DFT results

crystal & space group & system & method & VBM depth below vacuum [eV] \\
\hline
hexagonal yttrium scandate(11$\bar{2}$0) & P6$_{3}$cm & terminated by Sc$_{3}$O$_{6}$ over Y$_{6}$O$_{6}$, from the bulk band edges & HSE06 & 6.54 \\